C15 LuFe2 [Fd-3m], (110) surface, ending in LuFe over Fe; r2SCAN; work function φ 3.36 eV
tetragonal Zr2HfSi2(201) [P4/mbm, #127], outermost layer Si, subsurface Zr; r2SCAN; surface energy σ 2.03 J m⁻²
weberite-type FeMgAg2F7(110), outermost layer half a layer of F, subsurface F and F, from the bulk band edges; HSE06; EA 4.31 eV
tetragonal La4Si2O7Se3 [I4_1/amd, #141], substitutional fluorine on the selenium site, site 4a at 0 0.75 0.12, in the growth that favours it most; r²SCAN with HSE06 band edges; ΔHf (EF = E_VBM + Eg/2) 0.37 eV